DFT results

With LDA, we obtain for monoclinic SrCaHfBiO6 [Cm, monoclinic] (remark: doubtful: it includes the strain energy of another functional's geometry) a mixing energy relative to Ca2HfBiO6 and Sr2HfBiO6 in the C2/m structure of 3.487 meV per atom.